compound  symmetry  method  average distance from the Nb site to its 8 nearest neighbors [angstrom]
TaNb<sub>2</sub>Mo<sub>8</sub>  C2/m  r²SCAN  2.779